Calculations on Li2CdSnS4 [C2/m] with HSE06+D3 yield a ΔH_f of -0.9 eV/atom.

Calculations on As1 Li4 Sb3 Sr4 [Pm] with HSE06 hybrid DFT yield a calculated smallest direct gap of 1.33 eV and a calculated fundamental gap including spin–orbit effects of 1.17 eV.

Calculations on Lu1 Ni1 Si2 [Cmcm] with r2SCAN meta-GGA yield a mass density of 7.81 g cm⁻³, an energy above the convex hull of competing phases of -36 meV atom⁻¹, a cohesive energy of 5.39 eV/atom and a DOS at E_F of 0.31 per eV per atom.

Calculations on Ge1 O15 Sn12 Sr4 [P3] with HSE06 hybrid DFT yield a ΔH_f of -1.5 eV/atom.